DFT results

Ni6ZnP (R-3m) / r²SCAN / Drude plasma energy ħΩ_p 3.98 eV / rms Fermi velocity ⟨v_F²⟩^(1/2) 2.88 ×10⁵ m/s / ρ·λ 9.94 ×10⁻¹⁶ Ω m² / minimum unscreened plasma frequency 3.88 eV / largest intraband plasma frequency 4.17 eV / ρλ product along the best axis 9.69 ×10⁻¹⁶ Ω m²
YRh2PtB (No. 123) / r²SCAN / Drude plasma energy ħΩ_p 1.68 eV / rms Fermi velocity ⟨v_F²⟩^(1/2) 6.48 ×10⁵ m/s / ρ·λ 118 ×10⁻¹⁶ Ω m² / minimum unscreened plasma frequency 1.27 eV / largest intraband plasma frequency 1.85 eV / ρλ product along the best axis 99.2 ×10⁻¹⁶ Ω m²
Ba2Mg3Al (No. 166) / r²SCAN / Drude plasma energy ħΩ_p 3.28 eV / rms Fermi velocity ⟨v_F²⟩^(1/2) 3.87 ×10⁵ m/s / ρ·λ 19.6 ×10⁻¹⁶ Ω m² / minimum unscreened plasma frequency 3.12 eV / largest intraband plasma frequency 3.59 eV / ρλ product along the best axis 16.2 ×10⁻¹⁶ Ω m²
Ti4Zn3Al (No. 47) / r²SCAN / Drude plasma energy ħΩ_p 4.07 eV / rms Fermi velocity ⟨v_F²⟩^(1/2) 4.67 ×10⁵ m/s / ρ·λ 14.5 ×10⁻¹⁶ Ω m² / minimum unscreened plasma frequency 3.00 eV / largest intraband plasma frequency 4.68 eV / ρλ product along the best axis 11.3 ×10⁻¹⁶ Ω m²
MnRh5In4 (P4/mmm) / r²SCAN / Drude plasma energy ħΩ_p 3.91 eV / rms Fermi velocity ⟨v_F²⟩^(1/2) 6.35 ×10⁵ m/s / ρ·λ 22.8 ×10⁻¹⁶ Ω m² / minimum unscreened plasma frequency 3.47 eV / largest intraband plasma frequency 4.11 eV / ρλ product along the best axis 20.1 ×10⁻¹⁶ Ω m²
CaNiAsH2 (No. 194) / r²SCAN / Drude plasma energy ħΩ_p 4.78 eV / rms Fermi velocity ⟨v_F²⟩^(1/2) 7.07 ×10⁵ m/s / ρ·λ 15.5 ×10⁻¹⁶ Ω m² / minimum unscreened plasma frequency 4.04 eV / largest intraband plasma frequency 6.00 eV / ρλ product along the best axis 11.1 ×10⁻¹⁶ Ω m²
Ta5Ru6Sb (No. 71) / r²SCAN / Drude plasma energy ħΩ_p 3.27 eV / rms Fermi velocity ⟨v_F²⟩^(1/2) 3.25 ×10⁵ m/s / ρ·λ 16.0 ×10⁻¹⁶ Ω m² / minimum unscreened plasma frequency 2.29 eV / largest intraband plasma frequency 4.30 eV / ρλ product along the best axis 9.97 ×10⁻¹⁶ Ω m²
CaLaPdZn (F-43m) / r²SCAN / Drude plasma energy ħΩ_p 4.63 eV / rms Fermi velocity ⟨v_F²⟩^(1/2) 5.32 ×10⁵ m/s / ρ·λ 12.7 ×10⁻¹⁶ Ω m²